{"formula": "Cs2LiBiBr6", "sg": "P4/mmm", "xc": "PET-OMat-S (machine-learned potential)", "elastic stiffness coefficient c44 [GPa]": 3.22}